Simulation summary

HSEsol, of the electrons alone, at long wavelengths predicts that AsClF₂ in #40 has a n_max − n_min of 0.141 and an index of refraction of 1.461.
r²SCAN predicts that pyrochlore Sn₂Lu₂O₇ has a Debye velocity v_D of 3.91 km s⁻¹, a maximum sound velocity over all directions of 6.45 km s⁻¹, a speed of the slowest acoustic mode in its slowest direction of 3.35 km s⁻¹, a polycrystalline acoustic impedance of 53.1 MRayl and a minimum lattice thermal conductivity at room temperature (Cahill model) of 1.16 W/mK.
r²SCAN predicts that HgBaS₂ in #26 has a r2SCAN Boltzmann-transport lattice thermal conductivity κ_l along the best-conducting direction at room temperature of 1.26 W/mK.
r²SCAN+rVV10 gives In₂PbTe₂Se₂ in #66 a heat of formation of -0.5 eV atom⁻¹.
GGA-PBEsol gives C54 TiGe2 in Fddd a crystal density of 6.90 g cm⁻³, a formation energy ΔE_cp relative to the most competing phases of -60 meV/atom and a N(E_F) of 0.36 per eV per atom. In experiments on it, the density is 6.69 g/cm³ (TiSi2 type, X-ray).
r²SCAN predicts that the (101) surface of NbBO4 in I41/amd has a surface energy of 0.9 J/m^2.
r²SCAN+rVV10 gives ordered GaSe₀.₅S₀.₅ in #187 a shear modulus of 21 GPa and an elastic modulus of 52 GPa.
r²SCAN+rVV10 predicts that ordered CdTe₀.₅S₀.₅ in #160 has a r2SCAN Boltzmann-transport lattice thermal conductivity κ_l along the best-conducting direction at room temperature of 3.72 W/mK.